DFT results

With PBEsol on HSE06 geometries, we obtain for Mg on Zr's site next to Ta on Zr's site in monoclinic ZrO2 (P21/c) (charge 0, spin 1/2, about C1 symmetry, nucleus: O with 1 Mg at 2.18 Å and 2 Zr at 2.20 to 2.26 Å, with the most spin) (remark: this charge is never the stable one) an isotropic ¹⁷O hyperfine coupling a of -22.6 MHz, an axial ¹⁷O hyperfine coupling b (A∥ = a + 2b) of -91.7 MHz, a quadrupole coupling eQVzz/h of ¹⁷O of -10.2 MHz and a net spin on the atom (in its Voronoi cell) of 0.634 electrons.
Calculations on Si(Hf)–Si(Hf) in ferroelectric orthorhombic HfO₂ (charge -1, spin 1/2, about C1 symmetry, nucleus: O with 1 Si at 1.65 Å and 2 Hf at 2.19 to 2.21 Å, 1.65 Å from the atom with the most spin) with r²SCAN on HSE06 geometries (remark: this charge is never the stable one; the electron may be partly the host's own; in a test radical the isotropic part was over 25% off the all-electron value) yield an isotropic ¹⁷O hyperfine coupling a of -73.5 MHz and an axial ¹⁷O hyperfine coupling b (A∥ = a + 2b) of -12.0 MHz.
With r²SCAN on HSE06 geometries, we obtain for Hᵢ–Al(Ti) in rutile O₂Ti (charge -1, spin 1/2, about C1 symmetry, nucleus: O with 3 Ti at 1.88 to 2.03 Å, 2.03 Å from the atom with the most spin) (remark: in a test radical the isotropic part was over 25% off the all-electron value) an isotropic ¹⁷O hyperfine coupling a of 3.39 MHz and an axial ¹⁷O hyperfine coupling b (A∥ = a + 2b) of -1.85 MHz.
With PBEsol on HSE06 geometries, we obtain for a Mn(Hf) center in ordered Hf₀.₅Zr₀.₅O₂ (Pc) (polar orthorhombic phase, Hf and Zr in alternate (001) planes, charge +1, spin 2, about C1 symmetry, nucleus: O with 1 Mn at 1.88 Å, 1 Hf at 2.14 Å and 2 Zr at 2.15 to 2.33 Å, 1.88 Å from the atom with the most spin) (remark: a state with opposed spins is lower; the ground state is unsure) an isotropic ¹⁷O hyperfine coupling a of 0.35 MHz, an axial ¹⁷O hyperfine coupling b (A∥ = a + 2b) of 1.82 MHz, a quadrupole coupling eQVzz/h of ¹⁷O of -3.03 MHz and a net spin on the atom (in its Voronoi cell) of 0.011 electrons.
With PBEsol on HSE06 geometries, we obtain for Ga(Al)–Ga(Al) in α-Al₂O₃ (charge -1, spin 1/2, about C1 symmetry, nucleus: O with 3 Al at 1.81 to 1.92 Å and 1 Ga at 2.00 Å, 2.0 Å from the atom with the most spin) (remark: this charge is never the stable one) an isotropic ¹⁷O hyperfine coupling a of -149 MHz, an axial ¹⁷O hyperfine coupling b (A∥ = a + 2b) of -14.1 MHz, a quadrupole coupling eQVzz/h of ¹⁷O of 1.79 MHz and a net spin on the atom (in its Voronoi cell) of 0.099 electrons.
With HSE06 hybrid DFT, we obtain for Vac(In)–W(In) in c-In₂O₃ (charge +1, spin 1/2, on the In site with 6 O at a mean 2.18 Å and the In site with 6 O at a mean 2.19 Å, about C1 symmetry, nucleus: O with 3 In at 2.16 to 2.30 Å, with the most spin) (remark: this charge is never the stable one) an isotropic ¹⁷O hyperfine coupling a of -44.8 MHz, an axial ¹⁷O hyperfine coupling b (A∥ = a + 2b) of -129 MHz, a quadrupole coupling eQVzz/h of ¹⁷O of -14.3 MHz, a field-gradient asymmetry η of 0.18, a net spin on the atom (in its Voronoi cell) of 0.891 electrons and a net s spin on the atom (in its PAW sphere) of 0.012 electrons.
Calculations on Zr(Ga)–Fe(Ga) in beta-Ga₂O₃ (C2/m) (charge +1, spin 5/2, on the Ga site with 6 O at a mean 2.00 Å and the Ga site with 6 O at a mean 2.00 Å, about C1 symmetry, nucleus: O with 3 Ga at 1.87 to 2.09 Å and 1 Fe at 2.05 Å, 2.05 Å from the atom with the most spin) with DD-PBE0 on HSE06 geometries yield an isotropic ¹⁷O hyperfine coupling a of -10.7 MHz, an axial ¹⁷O hyperfine coupling b (A∥ = a + 2b) of -2.90 MHz, a quadrupole coupling eQVzz/h of ¹⁷O of -2.54 MHz and a net spin on the atom (in its Voronoi cell) of 0.090 electrons.
With DD-PBE0 on HSE06 geometries, we obtain for Vac(O)–Hf(La) in hexagonal La₂O₃ (P-3m1) (charge -2, spin 3/2, on the O site with 4 La at a mean 2.39 Å, about C3v symmetry, nucleus: O with 4 La at 2.35 to 2.42 Å, 2.39 Å from the atom with the most spin, mean of 6 alike) (remark: the ground state is unsure) an isotropic ¹⁷O hyperfine coupling a of -0.49 MHz, an axial ¹⁷O hyperfine coupling b (A∥ = a + 2b) of -0.71 MHz, a quadrupole coupling eQVzz/h of ¹⁷O of 0.64 MHz and a net spin on the atom (in its Voronoi cell) of 0.051 electrons.
With DD-PBE0 on HSE06 geometries, we obtain for S(O)–Al(Si) in α-quartz O₂Si (P3₂21) (charge +2, spin 1/2, about C1 symmetry, nucleus: O with 2 Si at 1.59 to 1.64 Å, 3.05 Å from the atom with the most spin) an isotropic ¹⁷O hyperfine coupling a of -7.30 MHz, an axial ¹⁷O hyperfine coupling b (A∥ = a + 2b) of -1.77 MHz, a quadrupole coupling eQVzz/h of ¹⁷O of -5.98 MHz and a net spin on the atom (in its Voronoi cell) of 0.011 electrons.
Calculations on Vac(O)–Si(Hf) in hafnon (HfO₄Si) (charge -1, spin 1/2, about C1 symmetry, nucleus: O with 1 Si at 1.60 Å and 1 Hf at 2.06 Å, 2.42 Å from the atom with the most spin) with HSE06 hybrid DFT yield an isotropic ¹⁷O hyperfine coupling a of -31.4 MHz, an axial ¹⁷O hyperfine coupling b (A∥ = a + 2b) of -4.93 MHz, a quadrupole coupling eQVzz/h of ¹⁷O of -3.34 MHz, a field-gradient asymmetry η of 0.54, a net spin on the atom (in its Voronoi cell) of 0.039 electrons and a net s spin on the atom (in its PAW sphere) of 0.004 electrons.
With HSE06 hybrid DFT, we obtain for a Rh(Zn) center in wurtzite OZn (charge +2, spin 1/2, about Cs symmetry, nucleus: O with 1 Rh at 1.89 Å and 3 Zn at 2.06 to 2.11 Å, 1.89 Å from the atom with the most spin) an isotropic ¹⁷O hyperfine coupling a of -8.24 MHz, an axial ¹⁷O hyperfine coupling b (A∥ = a + 2b) of -15.3 MHz, a quadrupole coupling eQVzz/h of ¹⁷O of -8.27 MHz, a field-gradient asymmetry η of 0.50, a net spin on the atom (in its Voronoi cell) of 0.075 electrons and a net s spin on the atom (in its PAW sphere) of 0.001 electrons.
Calculations on O(N)–C(N) in N₂OSi₂ (Cmc2₁) (charge +1, spin 1/2, about C1 symmetry, nucleus: O with 3 Si at 1.76 to 1.80 Å, part of the defect, 2.8 Å from the atom with the most spin) with HSE06 hybrid DFT yield an isotropic ¹⁷O hyperfine coupling a of 1.79 MHz, an axial ¹⁷O hyperfine coupling b (A∥ = a + 2b) of 0.17 MHz, a quadrupole coupling eQVzz/h of ¹⁷O of 6.40 MHz, a field-gradient asymmetry η of 0.07, a net spin on the atom (in its Voronoi cell) of 0.000 electrons and a net p spin on the atom (in its PAW sphere) of -0.001 electrons.